Calculated properties

a shorted capacitor of polar (Pca21) Hf0.5Zr0.5O2 (111) between Ru(0001) electrodes (6 cation planes thick, ordered alloy, hcp Ru strained to fit the film, abrupt single-domain model, polarization counted from cubic fluorite, with 1/4 O removed for each outermost cation at its top interface, polarized away from the top interface, at the interface that the polarization points toward) was studied in r²SCAN+rVV10 (remark: not checked against measurements), where its area-normalised count of contacts from film oxygen to electrode ruthenium equals 6.6 per nm², its length of the shortest contact between oxygen in the film and ruthenium in the electrode equals 2.04 angstrom, its avg. contact length, film O to electrode Ru equals 2.09 angstrom, its area-normalised count of contacts from film zirconium to electrode ruthenium equals 17.7 per nm², its length of the shortest contact between zirconium in the film and ruthenium in the electrode equals 2.94 angstrom and its avg. contact length, film Zr to electrode Ru equals 3.40 angstrom.